DFT results

Formula; Space group; Theory; Interband ε2 (0.5 eV); Interband ε2 (0.75 eV); Interband ε2 (1 eV); Interband ε2 (1.25 eV); Interband ε2 (1.5 eV); Interband ε2 (2 eV)
Nb2Ni3Ga; P63/mmc; r2SCAN meta-GGA; 66; 68; 54; 42; 32; 29